Simulation summary

At the DFT-PBEsol level, orthorhombic ScGa2AlN4 [Cmmm, #65] shows an average volume per atom of 9.6 Å³/atom. According to optPBE-vdW, tetragonal AgHg2BSe4 [I-4, #82] has an average volume per atom of 25.4 Å³/atom.